| formula | symmetry | system | functional | IP [eV] | expt. |
|---|---|---|---|---|---|
| AlN (110) | Fm3̄m | 15.7 Å thin film | PBE | 4.53 | AlN (P63mc): ionisation energy 9.5 eV (air-exposed epitaxial film, unchanged after sputter and anneal, synchrotron ARUPS) |